Computed values

With optB88-vdW on rev-vdW-DF2 geometries, we obtain for an ordered monolayer of the thiol C2H6S (R-SH → RS* + H*, R = ethyl, H* on a surface anion) on bare monoclinic HfO2(001) (3.79 molecules per nm², 1 per cell) (remark: not checked against measurements) a SAM formation energy per molecule vs the unfunctionalized surface and gas-phase precursor (negative if exothermic) of -1.62 eV.